Within PBEsol, Si-site Ga (GaSi) in 2H-SiC [P6₃mc] (1-in-18 replacement) is found to have a substitution energy of 2.6 eV. Within MACE-MPA-0+D3(BJ) (machine-learned potential), P-site Se (SeP) (site 1 of 3) in a sheet of GeP (1-in-18 replacement) is found to have a substitution energy of -0.5 eV. Cd-site Zn (ZnCd) in CdSnAs₂ [R3̄m] (1-in-7 replacement) was studied in PBE (remark: doubtful: it includes the strain energy of another functional's geometry), where its substitution energy equals 0.2 eV. Zn-site Mg (MgZn) in Ag₃Zn₂ [R3̄m] (1-in-14 replacement) was studied in PBEsol (remark: doubtful: it includes the strain energy of another functional's geometry), where its substitution energy equals -0.3 eV.